First-principles data

- SnCdCa(21-31) (P-62m, no. 189): DFT-r2SCAN surface energy per unit area 0.78 J/m²
- Al15Rh7Ti8(011) (Imm2, no. 44): DFT-r2SCAN surface energy per unit area 2.08 J/m²
- SrNi2Ge (P63/mmc): DFT-r2SCAN bulk modulus B 81 GPa
- MgSm6Ge2S14 (P3, no. 143): DFT-r2SCAN static dielectric constant κ 15.9
- IrMg2Lu(010) (Cmcm, no. 63): DFT-r2SCAN surface energy per unit area 0.93 J/m²
- Cr3AlMn2S8(11-23) (R-3m, no. 166): DFT-r2SCAN surface energy per unit area 0.95 J/m²
- Ni2ZnO4 (I4_1/a, no. 88): Boltzmann equation in r2SCAN+U proportion of κ_lat due to intermode phonon tunnelling at 300 K (Boltzmann transport, r²SCAN+U) 1.68 %, average frequency-normalised phonon broadening at 300 K from r2SCAN+U Boltzmann transport calculations 1.05 %
- Tl5LiO8(310) (F-43m, no. 216): DFT-r2SCAN surface energy per unit area 0.67 J/m²
- HoPd5As (P4/mmm): DFT-r2SCAN V/N 16.7 Å³ per atom
- GaCd2CuTe4 (I-42m, no. 121): r2SCAN+rVV10 modulus of rigidity 19 GPa, Young's modulus 50 GPa
- Zn4Sr2Ba (Immm, no. 71): phonons alone in r2SCAN, at 300 K r2SCAN electron mean free path at 300 K, including any spin-orbit correction 4.7 nm, phonon-limited electrical resistivity at 300 K (r2SCAN, including any spin-orbit correction) 49.64 μΩ·cm
- sulvanite Cu3NbSe4 (P-43m), wavelength: 355, thickness: 2000, diameter: 80, bias: 5, gap: HSE06, bands: semilocal, electron mobility: 22, hole mobility: 50: a device simulation on DFT inputs (remark: with an input set by hand) electron mobility in the photodiode 22.0 cm² V⁻¹ s⁻¹, mobility μp of holes in the photodiode material 50.0 cm² V⁻¹ s⁻¹